Calculated properties

We ran r2SCAN meta-GGA on the (0001) face of hexagonal NaNbS2 (P6_3/mmc) (half a plane of Na termination above S) (remark: The ionisation energy lies outside the usual range, so it may be wrong) and found that its calculated band gap energy at the crystal face is 0.01 eV. When Si on N's site in Mg3N2 (Ia-3) (site 8a at 0 0 0) is calculated with r2SCAN with HSE06 band edges (remark: further charges may be stable), the N_unpaired (q = +3) is 0.00, the N_unpaired (q = +1) is 2, the N_unpaired (q = 0) is 1 and the N_unpaired (q = -1) is 0.00. We ran r2SCAN with HSE06 band edges on N on O's site in Ba2AlNbO6 (Fm-3m) and found that its donor level (+1/0) above Ev is 1.46 eV, its donor ionization energy (+1/0) is 3.02 eV, its acceptor ionization energy (0/-1) is 1.70 eV and its acceptor level (0/-1) below Ec is 2.79 eV. We ran r2SCAN with HSE06 band edges on interstitial K in tetragonal K2SrP4O12 (I-4) (at the chemical potential limit most favorable to the defect) (remark: further charges may be stable) and found that its E_f(q = +1, EF = E_VBM) is -3.77 eV. When interstitial H in CaAl2O4 (P21/c) is calculated with r2SCAN with HSE06 band edges, the transition level (+1/-1) above Ev is 4.34 eV and the transition level (+1/-1) below Ec is 1.92 eV. When Tl_{i} migration in monoclinic TlHg5Cl11 (C2/m) (ion charge: 1, path: the easiest) is calculated with r2SCAN+rVV10 on a learned potential's paths, the diffusion barrier is 0.75 eV. We ran DD-RSH-CAM on N on Se's site in TlLaGeSe4 (Pbca) (site 8c at 0.09 0.66 0.7) (remark: further charges may be stable) and found that its transition level (+1/-1) above Ev is 0.44 eV and its transition level (+1/-1) below Ec is 1.77 eV. When a random solid solution of Al0.25Sc3.75C3 (I-43d) is calculated with HSE06 hybrid DFT, the calculated bandgap is 1.14 eV.